Crystal, Symmetry, Theory, Result
cubic Sm₃Ga, No. 221, DFT-r2SCAN, 5d-projected electron count per Sm site in the occupied bands 2.2; occupied Sm 5d band center relative to the Fermi level -1.18 eV; 4s-projected electron count per Ga site in the occupied bands 1.2; occupied Ga 4s band center relative to the Fermi level -5.90 eV; 4p-projected electron count per Ga site in the occupied bands 2.4; occupied Ga 4p band center relative to the Fermi level -1.45 eV
tetragonal CaScCr₂O₈, No. 119, r2SCAN+U, 3d-projected electron count per Sc site in the occupied bands 1.1; occupied Sc 3d band center relative to the Fermi level -4.68 eV; 3d-projected electron count per Cr site in the occupied bands 3.9; occupied Cr 3d band center relative to the Fermi level -5.63 eV; 2p-projected electron count per O site in the occupied bands 4.8; occupied O 2p band center relative to the Fermi level -4.25 eV
orthorhombic WRhPt₄, No. 47, DFT-r2SCAN, 5d-projected electron count per W site in the occupied bands 4.8; occupied W 5d band center relative to the Fermi level -3.68 eV; 4d-projected electron count per Rh site in the occupied bands 8.2; occupied Rh 4d band center relative to the Fermi level -2.74 eV; 5d-projected electron count per Pt site in the occupied bands 8.9; occupied Pt 5d band center relative to the Fermi level -3.95 eV
C10H20N2O6, P21/c, r2SCAN+rVV10, 2p-projected electron count per N site in the occupied bands 3.6; centroid of the occupied N 2p PDOS (E_VBM = 0) -6.97 eV
Ir7Si, Fm-3m, DFT-r2SCAN, 5d-projected electron count per Ir site in the occupied bands 7.9; occupied Ir 5d band center relative to the Fermi level -3.82 eV; 3p-projected electron count per Si site in the occupied bands 2.7; occupied Si 3p band center relative to the Fermi level -5.74 eV
tetragonal Y₂Pd₃PtGe₄, No. 115, DFT-r2SCAN, 4d-projected electron count per Y site in the occupied bands 2.0; occupied Y 4d band center relative to the Fermi level -2.54 eV; 4d-projected electron count per Pd site in the occupied bands 9.2; occupied Pd 4d band center relative to the Fermi level -3.95 eV; 5d-projected electron count per Pt site in the occupied bands 9.0; occupied Pt 5d band center relative to the Fermi level -3.87 eV
tetragonal BaCu₅AuP₂, No. 123, DFT-r2SCAN, 3p-projected electron count per P site in the occupied bands 4.4; occupied P 3p band center relative to the Fermi level -3.52 eV
RbH2TeCl8, P-1, r2SCAN+rVV10, 5p-projected electron count per Te site in the occupied bands 2.6; 3p-projected electron count per Cl site in the occupied bands 5.4; occupied Cl 3p band center relative to the Fermi level -2.52 eV
La2SnN, Cccm, r2SCAN+rVV10, 5d-projected electron count per La site in the occupied bands 1.7; occupied La 5d band center relative to the Fermi level -2.41 eV; 4f-projected electron count per La site in the occupied bands 0.2; occupied La 4f band center relative to the Fermi level -2.11 eV; 5s-projected electron count per Sn site in the occupied bands 1.5; occupied Sn 5s band center relative to the Fermi level -6.85 eV
orthorhombic Zr₃Rh₄Cu, No. 47, DFT-r2SCAN, 4d-projected electron count per Zr site in the occupied bands 2.9; occupied Zr 4d band center relative to the Fermi level -3.30 eV; 4d-projected electron count per Rh site in the occupied bands 8.3; occupied Rh 4d band center relative to the Fermi level -3.14 eV; 3d-projected electron count per Cu site in the occupied bands 9.7; occupied Cu 3d band center relative to the Fermi level -3.12 eV
monoclinic ZnTeO₄, No. 13, DFT-r2SCAN, 3d-projected electron count per Zn site in the occupied bands 9.9; centroid of the occupied Zn 3d PDOS (E_VBM = 0) -3.97 eV; 5s-projected electron count per Te site in the occupied bands 0.7; centroid of the occupied Te 5s PDOS (E_VBM = 0) -10.12 eV; 5p-projected electron count per Te site in the occupied bands 1.3; centroid of the occupied Te 5p PDOS (E_VBM = 0) -5.83 eV
rhombohedral Tl₃BiSe₄, No. 166, r2SCAN+rVV10, 6s-projected electron count per Tl site in the occupied bands 1.7; occupied Tl 6s band center relative to the Fermi level -5.45 eV; 6p-projected electron count per Tl site in the occupied bands 1.2; 6s-projected electron count per Bi site in the occupied bands 2.0; occupied Bi 6s band center relative to the Fermi level -10.76 eV; 6p-projected electron count per Bi site in the occupied bands 2.3
trigonal CaAl₂Ge₂, No. 164, DFT-r2SCAN, 3p-projected electron count per Al site in the occupied bands 1.9; occupied Al 3p band center relative to the Fermi level -4.82 eV; 4s-projected electron count per Ge site in the occupied bands 1.4; occupied Ge 4s band center relative to the Fermi level -8.84 eV; 4p-projected electron count per Ge site in the occupied bands 3.6; occupied Ge 4p band center relative to the Fermi level -2.92 eV
monoclinic CsCu₃Zn₂V₂O₁₀Cl, No. 5, r2SCAN+U, 5p-projected electron count per Cs site in the occupied bands 6.0; centroid of the occupied Cs 5p PDOS (E_VBM = 0) -7.82 eV; 3d-projected electron count per Cu site in the occupied bands 9.2; centroid of the occupied Cu 3d PDOS (E_VBM = 0) -3.43 eV; 3d-projected electron count per Zn site in the occupied bands 9.9; centroid of the occupied Zn 3d PDOS (E_VBM = 0) -4.98 eV
monoclinic La₈AgSn₂, No. 12, DFT-r2SCAN, 5s-projected electron count per Sn site in the occupied bands 1.3; occupied Sn 5s band center relative to the Fermi level -7.22 eV; 5p-projected electron count per Sn site in the occupied bands 2.8; occupied Sn 5p band center relative to the Fermi level -2.01 eV
monoclinic Cs₂ZnPH, No. 11, r2SCAN+rVV10, 1s-projected electron count per H site in the occupied bands 1.6; centroid of the occupied H 1s PDOS (E_VBM = 0) -3.25 eV
cubic CrMnRhSi, No. 216, DFT-r2SCAN, 3d-projected electron count per Cr site in the occupied bands 5.3; occupied Cr 3d band center relative to the Fermi level -2.78 eV; 3d-projected electron count per Mn site in the occupied bands 5.6; occupied Mn 3d band center relative to the Fermi level -3.50 eV; 4d-projected electron count per Rh site in the occupied bands 8.4; occupied Rh 4d band center relative to the Fermi level -4.06 eV
monoclinic C₆H₁₂CaO₁₂Zn, No. 15, r2SCAN+rVV10, 3d-projected electron count per Zn site in the occupied bands 10; centroid of the occupied Zn 3d PDOS (E_VBM = 0) -3.46 eV; 1s-projected electron count per H site in the occupied bands 0.4; centroid of the occupied H 1s PDOS (E_VBM = 0) -5.81 eV; 2p-projected electron count per C site in the occupied bands 2.2; centroid of the occupied C 2p PDOS (E_VBM = 0) -5.19 eV
C16H12Cl2CoN8, P-1, r2SCAN+rVV10, 3d-projected electron count per Co site in the occupied bands 7.2; centroid of the occupied Co 3d PDOS (E_VBM = 0) -2.01 eV; 2p-projected electron count per C site in the occupied bands 2.4; centroid of the occupied C 2p PDOS (E_VBM = 0) -5.82 eV; 2p-projected electron count per N site in the occupied bands 3.4; centroid of the occupied N 2p PDOS (E_VBM = 0) -4.52 eV
monoclinic Cs₃Rb₂InBr₆, No. 12, r2SCAN+rVV10, 5p-projected electron count per Cs site in the occupied bands 6.0; centroid of the occupied Cs 5p PDOS (E_VBM = 0) -7.59 eV; 4p-projected electron count per Rb site in the occupied bands 6.0; centroid of the occupied Rb 4p PDOS (E_VBM = 0) -9.97 eV; 5s-projected electron count per In site in the occupied bands 1.9; centroid of the occupied In 5s PDOS (E_VBM = 0) -2.20 eV
KAgMnBr5, C2/c, r2SCAN+U+rVV10, 4p-projected electron count per Br site in the occupied bands 5.5; occupied Br 4p band center relative to the Fermi level -1.95 eV
tetragonal CaVMnP₂, No. 119, DFT-r2SCAN, 3d-projected electron count per V site in the occupied bands 4.0; occupied V 3d band center relative to the Fermi level -2.02 eV; 3d-projected electron count per Mn site in the occupied bands 5.7; occupied Mn 3d band center relative to the Fermi level -2.82 eV; 3p-projected electron count per P site in the occupied bands 4.2; occupied P 3p band center relative to the Fermi level -3.71 eV
tetragonal Y₂TiZnAs₂O₂, No. 115, DFT-r2SCAN, 4d-projected electron count per Y site in the occupied bands 1.4; occupied Y 4d band center relative to the Fermi level -5.05 eV; 3d-projected electron count per Ti site in the occupied bands 3.0; occupied Ti 3d band center relative to the Fermi level -2.17 eV; 3d-projected electron count per Zn site in the occupied bands 9.9; occupied Zn 3d band center relative to the Fermi level -8.35 eV
monoclinic C₇H₆N₄S₃, No. 4, r2SCAN+rVV10, 3p-projected electron count per S site in the occupied bands 3.7; centroid of the occupied S 3p PDOS (E_VBM = 0) -4.73 eV
trigonal CsCaErBr₆, No. 149, r2SCAN+rVV10, 5p-projected electron count per Cs site in the occupied bands 6.0; centroid of the occupied Cs 5p PDOS (E_VBM = 0) -6.11 eV; 5d-projected electron count per Er site in the occupied bands 1.7; 4p-projected electron count per Br site in the occupied bands 5.6; centroid of the occupied Br 4p PDOS (E_VBM = 0) -0.88 eV
monoclinic tantalum trisulphide, No. 11, r2SCAN+rVV10, 5d-projected electron count per Ta site in the occupied bands 3.7; 3p-projected electron count per S site in the occupied bands 4.3; occupied S 3p band center relative to the Fermi level -4.52 eV
triclinic C₁₃H₁₃F₂IN₂, No. 2, r2SCAN+rVV10, 5p-projected electron count per I site in the occupied bands 4.8; centroid of the occupied I 5p PDOS (E_VBM = 0) -1.91 eV; 2p-projected electron count per F site in the occupied bands 5.2; centroid of the occupied F 2p PDOS (E_VBM = 0) -6.59 eV
monoclinic Ba₂Pd₆PtP, No. 12, DFT-r2SCAN, 5p-projected electron count per Ba site in the occupied bands 6.0; occupied Ba 5p band center relative to the Fermi level -13.19 eV; 4d-projected electron count per Pd site in the occupied bands 9.4; occupied Pd 4d band center relative to the Fermi level -2.64 eV; 5d-projected electron count per Pt site in the occupied bands 9.2; occupied Pt 5d band center relative to the Fermi level -2.31 eV
Mg2Zn16Ga, R3m, DFT-r2SCAN, 3d-projected electron count per Zn site in the occupied bands 10; occupied Zn 3d band center relative to the Fermi level -8.01 eV; 4s-projected electron count per Ga site in the occupied bands 1.7; occupied Ga 4s band center relative to the Fermi level -6.47 eV; 4p-projected electron count per Ga site in the occupied bands 3.5; occupied Ga 4p band center relative to the Fermi level -3.69 eV
C9H13NO3S2, Pmn21, r2SCAN+rVV10, 2p-projected electron count per N site in the occupied bands 2.5; centroid of the occupied N 2p PDOS (E_VBM = 0) -6.49 eV; 3p-projected electron count per S site in the occupied bands 2.9; centroid of the occupied S 3p PDOS (E_VBM = 0) -3.13 eV
La2Pd3Zn4Al, P-4m2, DFT-r2SCAN, 5d-projected electron count per La site in the occupied bands 2.3; occupied La 5d band center relative to the Fermi level -2.33 eV; 4f-projected electron count per La site in the occupied bands 0.2; occupied La 4f band center relative to the Fermi level -1.77 eV; 4d-projected electron count per Pd site in the occupied bands 9.4; occupied Pd 4d band center relative to the Fermi level -3.29 eV
rhombohedral Ba₂Pd₆GaB, No. 166, DFT-r2SCAN, 5p-projected electron count per Ba site in the occupied bands 5.9; occupied Ba 5p band center relative to the Fermi level -13.45 eV; 4d-projected electron count per Pd site in the occupied bands 9.4; occupied Pd 4d band center relative to the Fermi level -3.03 eV; 4s-projected electron count per Ga site in the occupied bands 1.3; occupied Ga 4s band center relative to the Fermi level -6.75 eV